First-principles data

crystal, symmetry, method, remark, result
Sc2InCu3O6, C2/m, DFT-PBEsol, -, avg. distance from Sc to its 6 NNs 2.119 Å; avg. distance from In to its 6 NNs 2.182 Å
In2ScGaAl4O12, "P1, no. 1", DFT-r2SCAN, doubtful: two programs disagree under PBEsol, avg. distance from Sc to its 6 NNs 2.106 Å
YScGeSiO7, P1, DFT-PBE, -, avg. distance from Sc to its 6 NNs 2.137 Å
Sc3InGa2N6, "Cm, no. 8", DFT-r2SCAN, -, avg. distance from Sc to its 6 NNs 2.232 Å
Gd2LuScO6, P21/c, DFT-PBE, -, avg. distance from Sc to its 6 NNs 2.129 Å; avg. distance from Lu to its 6 NNs 2.218 Å
Y2LaScSi4O14, "C2, no. 5", DFT (LDA), -, avg. distance from Sc to its 6 NNs 2.136 Å; avg. distance from La to its 6 NNs 2.350 Å
CaSc2Te2Se2, "P2/m, no. 10", DFT-PBEsol, -, avg. distance from Sc to its 6 NNs 2.803 Å
YSc4N5, "C2/m, no. 12", DFT-PBEsol, -, avg. distance from Sc to its 6 NNs 2.263 Å
YScInAlN4, "Pm, no. 6", DFT-PBEsol, -, avg. distance from Sc to its 6 NNs 2.272 Å; avg. distance from In to its 6 NNs 2.297 Å
wolframite-type ScTaO4, "P2/c, no. 13", DFT-PBEsol, -, avg. distance from Sc to its 6 NNs 2.111 Å
ordered Sc1.5In1.5YN4, "Pm, no. 6", DFT-r2SCAN, -, avg. distance from Sc to its 6 NNs 2.314 Å; avg. distance from In to its 6 NNs 2.333 Å
La4ScIn3O12, P-1, DFT-PBEsol, -, avg. distance from Sc to its 6 NNs 2.108 Å